## F diffusion in bulk hcp Ru
RPBE results
remark: the same calculation in r2SCAN missed its lab check
relative energy of substitutional F, referenced to the most stable F state there: 0.00 eV
energy penalty for interstitial occupancy by F relative to its most stable state there: 1.50 eV